Compound; System; Method; Remark; Arrhenius activation energy of the defect diffusivity (q = +2, 100–400 °C) [eV]; log10 of the pre-exponential factor of the diffusion coefficient in cm²/s, q = +2, from 100 to 400 °C
an O vacancy in amorphous InGaZnO4 of low density (5.24 g/cm³); 168-atom sample no. 3; HISS + transition-state theory with r2SCAN prefactors; "a learned potential made the glass; not checked against measurements; corrected for the glass's own relaxation"; 1.98; 1.1